Calculated properties

The reaction Si-H* + AlCl3 → Si-AlCl2* + HCl (ligand exchange on a hydrogen-ended surface) on H-terminated Si(111) (one H per surface Si atom) (simulation cell of area 1.15 nm²) was studied in HSE06-D3(BJ)//r²SCAN+rVV10 (remark: not checked against measurements), where its barrier height ΔE‡ referenced to the adsorbed reactant state equals 1.50 eV, its relative energy of the TS (separated reactants = 0) equals 0.69 eV, its reverse activation energy relative to the adsorbed products equals 0.49 eV and its effective barrier with desorption included (largest climb from any state to a later one along the reaction path) equals 1.51 eV.
The reaction O-SiMe3* + SiCl4 → O-SiCl3* + SiMe3Cl (inhibitor's displacement; following O-H* + SiMe3(NMe2) → O-SiMe3* + HNMe2; the grafted Si is bonded to one O of the surface) on α-cristobalite SiO2(101) surface with a single-silanol density of 4.9 nm⁻² (surface supercell of 1.63 nm²) was studied in rev-vdW-DF2//r²SCAN+rVV10 (remark: not checked against measurements), where its forward reaction barrier from the adsorbed state equals 2.78 eV, its saddle-point energy relative to the separated reactants equals 2.40 eV, its reverse activation energy from the adsorbed products equals 2.93 eV and its overall reaction barrier, maximum energy rise from any state to a subsequent state, including product desorption equals 2.78 eV.
Within rev-vdW-DF2//r²SCAN+rVV10, the reaction C6H13S* → C6H12 + SH* at a full inhibitor layer of hexanethiol (bound by HexSH → C6H13S* + ½ H2; 5.7 per nm²) on bare Ru(0001) slab (supercell area of 1.57 nm²) (remark: r2SCAN+rVV10 missed its lab check on layers' densities and losses; a lower path may exist) is found to have a barrier height of 1.64 eV.
The reaction N-H* + Ru(cymene)(chd) → N-Ru(chd)(cymene·H)* (Ru(cymene)(chd) = (1,3-cyclohexadiene)(p-cymene)ruthenium) on amorphous Si3N4 with 4.3 NH2 and 4.3 NH per nm² (1.16 nm² cell) was studied in HSE06-D3(BJ)//r²SCAN+rVV10 (remark: r2SCAN+rVV10 missed its lab check on barriers; a lower path may exist; crowded by its periodic images; its edge-sharing tetrahedra may be unusually reactive; one patch of a glass that a learned potential made; the saddle may be that of another motion; the slab has a lower form), where its transition-state energy relative to the adsorbed state equals 1.85 eV and its ETS − E(separated reactants) equals 0.68 eV.
Within optB88-vdW//r²SCAN+rVV10, the reaction OH* + aniline → NHPh* + H2O on amorphous Al2O3 with 7.2×10¹⁴ OH/cm² (supercell area of 1.11 nm²) (remark: r2SCAN+rVV10 missed its lab check on barriers; one patch of a glass that a learned potential made; the slab has a lower form) is found to have a transition-state energy relative to the adsorbed state of 1.61 eV and an ETS − E(separated reactants) of 0.08 eV.
Within HSE06-D3(BJ)//r²SCAN+rVV10, the reaction H* + H* → H2(g) (recombinative desorption) at the two atoms of one dimer (Si-H and Si-H) on otherwise clean Ge(001)-(2×1) with a Si top layer (surface supercell of 2.56 nm²) (remark: r2SCAN+rVV10 missed its lab check on barriers) is found to have a forward activation energy of 2.44 eV and a reverse activation energy from the adsorbed products of 0.47 eV.
The etch step *GaF2 + HF(g) → *GaF2-F + H (on 1 O) (HF splitting its H-F bond; once the site has reacted with 2 HF) on bare amorphous InGaZnO4 (1.16 nm² cell) was studied in rev-vdW-DF2//r²SCAN+rVV10 (remark: not checked against measurements; a lower path may exist; a surface atom is also pulled from its site; one patch of a glass that a learned potential made), where its intrinsic barrier from the adsorbed state equals 0.56 eV and its transition-state energy vs. reactants at infinite separation equals 0.05 eV.
The etch step *TiCl + *Cl → TiCl2(g) (the Ti is an adatom, and takes Cl from the terrace) on Ti(0001) with a terrace Cl density of 5.1 per nm² (cell area 1.19 nm²) was studied in RPBE//r²SCAN+rVV10 (remark: not checked against measurements; its electronic state is in doubt; r2SCAN+rVV10's magnetism here may be an artefact; the saddle may be that of another motion), where its barrier height equals 0.17 eV and its reverse activation energy from the adsorbed products equals 0.34 eV.
Within RPBE//r²SCAN+rVV10, the etch step *Mo + *Br → MoBr(g) (the Mo is an adatom, and takes Br from the terrace) on Mo(110) with 0.9 Br per nm² on its terrace (1.12 nm² cell) (remark: not checked against measurements; a higher saddle may lie on the way; a lower path may exist) is found to have a barrier height of 0.49 eV and a reverse activation energy from the adsorbed products of 0.03 eV.
The reaction SiH2* → SiH* + H* (decomposition of an adsorbed fragment; the group's H moves to a surface Si atom that is bonded to its site) bridging neighbouring atoms of two dimers in one row (Si and Si) on otherwise clean Si(001)-2×1 with one C atom in the nearest like top site not bonded to the site (surface supercell of 2.36 nm²) was studied in r²SCAN+rVV10 (remark: this method missed its lab check on barriers; a state with two lone dangling bonds may have a lower, spin-polarized form), where its forward activation energy equals 0.95 eV and its reverse reaction barrier equals 0.93 eV.
The reaction O-H* + Hf(OtBu)4 → O-Hf(OtBu)3* + tBuOH (Hf(OtBu)4 = tetrakis(tert-butoxo)hafnium) at a full inhibitor layer of acetylacetone (enol) (bound by Hacac + OH* → C5H7O2* + H2O; 3.3 per nm²) on amorphous HfO2 with 6.7×10¹⁴ OH/cm² (supercell area of 1.19 nm²) was studied in rev-vdW-DF2//r²SCAN+rVV10 (remark: not checked against measurements; crowded by its periodic images; from a constrained structure, not a true saddle; one patch of a glass that a learned potential made), where its transition-state energy relative to the adsorbed state equals 4.48 eV.
Within r²SCAN+rVV10, the reaction In (second layer) + Si (top layer) → In (top layer) + Si (second layer) (direct exchange between the top two layers; the two bonded atoms swap places directly, with no adatom or vacancy to help) on unpassivated, adsorbate-free Si(001) surface, 2×1 (surface supercell of 2.36 nm²) (remark: not checked against measurements; the surface rearranged as it relaxed) is found to have a forward activation energy of 1.06 eV and a reverse reaction barrier of 1.72 eV.